When a (10-10)-oriented surface of barium thorium antimonide BaThSb2 (R-3m, rhombohedral) (9.3 Å film) is calculated with HISS (remark: doubtful: it includes the strain energy of another functional's geometry), the surface energy σ is 1.2 J/m^2.

When a (100)-oriented surface of vanadium hafnium molybdenum oxide V2HfMoO8 (Cmm2, orthorhombic) (9.8 Å film) is calculated with v2-sregTM, the calculated energy gap is 0.0 eV.

We ran MACE-MPA-0 (machine-learned potential) on ordered AgInSe0.75S1.25 (P1, triclinic) and found that its B0 is 45 GPa.

We ran Hartree-Fock on Re substituting for Ge in cristobalite-like GeSe2 (I-42d, tetragonal) (1 in 10) and found that its total magnetic moment per cell is 1 μ_B and its highest spin magnetic moment among all atomic sites is 1.175 μ_B.

When a (110)-oriented surface of RuPtNiAl3 intermetallic (P4mm, tetragonal) (8.6 Å film) is calculated with HSE06, the average DOS within approximately ±0.2 eV of the Fermi level is 0.195 states/eV per atom.

When a (110)-oriented surface of AuSnBi intermetallic (F-43m, cubic) (12.1 Å film) is calculated with r2SCAN, the surface energy σ is 0.4 J/m^2.

When ordered Hf0.5Zr0.5NbN2 (P3m1, trigonal) is calculated with HSE06, the average DOS within approximately ±0.2 eV of the Fermi level is 0.158 states/eV per atom.

When NaCaCoH6 (F-43m) is calculated with PBEsol, the electron effective mass is 0.66 m₀.